crystal & space group & method & theoretical band gap Eg [eV] \\
\hline
ZrRuPo & F-43m & HSE & 0.49 \\